{"compound": "perovskite HfCaS3", "system": "(100)-oriented surface, 13.9 Å thin film", "method": "HSE06 hybrid DFT", "calculated smallest direct gap [eV]": 2.803}
{"compound": "monoclinic Pb4Cs4I7Cl5", "space_group": "No. 6", "method": "r2SCAN meta-GGA", "volume [Å³ per atom]": 42}
{"compound": "monoclinic Y2OBr2", "space_group": "No. 12", "method": "rVV10", "remark": "without LO-TO splitting", "highest zone-center phonon frequency [cm⁻¹]": 467}
{"compound": "tetragonal Sn3Mg4Ba2Ge", "space_group": "No. 115", "system": "neutral tin vacancy (V_Sn) (4-fold site), 30-atom supercell, referenced to the pure elements", "method": "r2SCAN meta-GGA", "formation energy [eV]": 0.8}
{"compound": "orthorhombic CuPt3Mn", "space_group": "No. 63", "system": "(001)-oriented surface, 7.7 Å thin film", "method": "DFT (PBEsol)", "remark": "not the ground state", "density of states within about 0.2 eV of the Fermi level [states/eV per atom]": 0.840, "spin polarisation near the Fermi level [%]": 22.31, "largest spin moment on one atom [μB]": 3.950}
{"compound": "orthorhombic Cd2MgSe2Te", "space_group": "No. 36", "method": "r2SCAN meta-GGA", "formation energy [eV per atom]": -0.9}
{"compound": "rhombohedral AlIn2ScN4", "space_group": "No. 166", "method": "DFT (PBEsol)", "lattice constant a [Å]": 3.167, "lattice constant c [Å]": 30.91}
{"compound": "hexagonal Co3Ru", "space_group": "No. 187", "system": "(11-20)-oriented surface, 7.7 Å thin film", "method": "DFT (PBEsol)", "surface energy [J/m²]": 3.0}
{"compound": "monoclinic BaSiSe3", "space_group": "No. 12", "system": "gallium substitutional on silicon (Ga_Si), substituted fraction x = 1/8", "method": "HSE06 hybrid DFT", "calculated widest gap near the Fermi level [eV]": 2.939, "calculated gap between filled and empty levels [eV]": 0.000}
{"compound": "rhombohedral Ni3MgF8", "space_group": "No. 166", "system": "two-dimensional crystal, 2 ML", "method": "PBEsol+DMFT", "calculated band gap [eV]": 7.6}
{"compound": "trigonal PtPdRuO6", "space_group": "No. 149", "method": "HLE17", "net magnetic moment [μB per atom]": 0.2}
{"compound": "tetragonal VZrF6", "space_group": "No. 139", "system": "neutral vanadium vacancy (Vac_V), 32-atom supercell, referenced to the pure elements", "method": "DFT (PBEsol)", "remark": "doubtful", "formation energy [eV]": 2.0}
{"compound": "tetragonal Co2YBGe", "space_group": "No. 107", "system": "(100)-oriented surface, 7.4 Å thin film", "method": "HSE06 hybrid DFT", "calculated band gap [eV]": 0.0}
{"compound": "monoclinic Zr6C4NO", "space_group": "No. 12", "method": "r2SCAN meta-GGA", "calculated band gap [eV]": 0.0}
{"compound": "trigonal In2Cu3", "space_group": "No. 164", "system": "(0001)-oriented surface, 16.1 Å thin film", "method": "SevenNet-0 (machine-learned potential)", "surface energy [J/m²]": 0.5}
{"compound": "rhombohedral MoSiC2", "space_group": "No. 160", "system": "neutral silicon vacancy (V_Si), 28-atom supercell, referenced to the pure elements", "method": "revTPSS", "remark": "doubtful: it includes the strain energy of another functional's geometry", "formation energy [eV]": 3.8}
{"compound": "trigonal Mo2ZrO8", "space_group": "No. 164", "system": "arsenic substitutional on molybdenum (As_Mo), 25% As-doped", "method": "revTPSS", "calculated widest gap near the Fermi level [eV]": 3.026, "calculated gap between filled and empty levels [eV]": 0.000}
{"compound": "Ba8AgAs5", "space_group": "I-4", "system": "Ge substituting for As (site 1 of 2), 20% Ge", "method": "HSE06 hybrid DFT", "remark": "doubtful: differences from other cells or methods may come from unequal k-meshes, smearings or other settings", "largest spin moment on one atom [μB]": 0.291}
{"compound": "Ga5Al2P4Sb3", "space_group": "Cm", "system": "neutral Al-on-Ga antisite (site 4 of 5), 42-atom cell, from the pure elements", "method": "HSE06 hybrid DFT", "remark": "doubtful: it includes the strain energy of another functional's geometry", "formation energy [eV]": -0.1}
{"compound": "orthorhombic Ir5Ru", "space_group": "No. 65", "method": "HSE06 hybrid DFT", "calculated band gap [eV]": 0.0}
{"compound": "rhombohedral Ga6In3As8Te", "space_group": "No. 160", "system": "far configuration", "method": "HSE06 hybrid DFT", "remark": "doubtful: it includes the strain energy of another functional's geometry", "interaction energy of the pair (negative for attraction) [eV]": 0.076}
{"compound": "Mg3ZnAl", "space_group": "C2/m", "system": "(110) surface, 12.5 Å film", "method": "HISS", "remark": "doubtful: it includes the strain energy of another functional's geometry", "surface energy [J/m²]": 0.7}
{"compound": "La2Sc3", "space_group": "R-3m", "method": "DFT (PBEsol)", "remark": "without LO-TO splitting", "highest zone-center phonon frequency [cm⁻¹]": 193}
{"compound": "rhombohedral Pd3Ba8P", "space_group": "No. 166", "system": "neutral palladium vacancy (V_Pd), 24-atom supercell, referenced to the pure elements", "method": "DFT (PBEsol)", "formation energy [eV]": 1.1}